{"formula": "V at the (10-12)[1-210] symmetric tilt grain boundary of hcp Ru", "case": "areal solute density 1/0.69 nm⁻²", "xc": "DFT-PBEsol", "remark": "only its sign in r2SCAN was checked against measurements", "Rice-Wang strengthening energy per solute atom (positive = strengthening, negative = embrittling), solute left at its as-cleaved site [eV]": 0.29}